First-principles data

Within optB88-vdW on rev-vdW-DF2 geometries, an ordered monolayer of the phosphonic acid C11H26NO3P (R-PO(OH)2 → RPO3H* + ½ H2, R = 11-aminoundecyl) on clean copper (111) surface (areal density 5.21 nm⁻², 2-molecule supercell) (remark: not checked against measurements) is found to have a ΔE_rxn per molecule (vs uncoated surface + gas, negative if favourable) of -2.79 eV.